Task: estimate the DFT-PBEsol result for CdGeAs2 in P-4m2.
Answer: near-Fermi-level density of states (DOS, window half-width ≈ 0.4 eV) 0.229 states/eV per atom

Task: estimate the r2SCAN+rVV10 result for a neutral cobalt vacancy (V_Co) in BaCoF6 in R-3m (32-atom cell, from the pure elements) (remark: doubtful: it includes the strain energy of another functional's geometry).
Answer: formation energy E_f 11.46 eV

Task: estimate the DFT-PBEsol result for the (11-20) face of HgMg2Te4Zn in P3m1 (11.2 Å film).
Answer: E_vac − E_VBM 5.36 eV

Task: estimate the MEAM (force field) result for PtCu6 in R-3.
Answer: average volume per atom 12.3 Å3/atom

Task: estimate the DFT-PBEsol result for a phosphorus substitutional on carbon (P_C) in CSiV3 in Cmcm (1 in 6).
Answer: near-Fermi-level density of states (DOS, window half-width ≈ 0.4 eV) 0.667 states/eV per atom

Q: What does DFT-PBEsol give for an arsenic substitutional on silicon (As_Si) in Al3Co3Si in R-3m (1 in 4) (remark: doubtful)?
A: The total spin moment per cell is 2.842 μ_B.

Task: estimate the DFT-HSE06 result for a palladium substitutional on iridium (Pd_Ir) (next to 8 Ir and 4 Ru) in Ir3Ru in P4/mmm (1 in 24).
Answer: substitutional energy 0.66 eV

Q: What does DFT-PBEsol give for the (11-20) face of AlCoNiPt in R3m (8.1 Å film)?
A: The γ_surf is 1.85 J m⁻².

Q: What does DFT-HSE06 give for the (110) face of Ag7Al3 in Pmm2 (7.1 Å film)?
A: The vacuum work function is 4.43 eV.

Q: What does PET-OMat-S (machine-learned potential) give for BaCoLa2 in R3m?
A: The G_VRH is 10.23 GPa, the Hill Young's modulus EH is 25.93 GPa, the elastic constant C11 is 36.86 GPa, the elastic constant C12 is 18.07 GPa, the elastic constant C13 is 9.08 GPa and the elastic constant C33 is 26.18 GPa.

Q: What does PET-MAD-S 1.6 (machine-learned potential) give for Ra2Sr4NiPdO10 in C2/m?
A: The Debye temperature from elastic constants is 379.3 K.

Task: estimate the DFT-PBEsol result for the (100) face of GeO6V2 in C2/m (13.8 Å film).
Answer: γ_surf 0.49 J m⁻²

Task: estimate the DFT-PBEsol result for a chlorine substitutional on tellurium (Cl_Te) (site 3 of 6) in a sheet of Sb3SnTe6 (1 in 12) (remark: doubtful).
Answer: vacuum work function 4.77 eV

Task: estimate the DFT (LDA) result for the (101) face of Ge2TiZr2 in P4/mbm (11.6 Å film) (remark: doubtful: it includes the strain energy of another functional's geometry).
Answer: γ_surf 2.31 J m⁻²

Task: estimate the DFT-r2SCAN result for BiInSn3 in P21/m.
Answer: near-Fermi-level density of states (DOS, window half-width ≈ 0.2 eV) 0.498 states/eV per atom

Q: What does DFT-r2SCAN give for CoMoNi2Si4W in Cm?
A: The volumetric mass density is 7.548 g/cm^3, the avg. NN distance rNN is 2.331 angstrom, the cell length a is 13.38 angstrom, the lattice parameter b is 3.687 angstrom, the c-axis length is 5.580 angstrom and the β (conventional cell) is 114.6 degrees.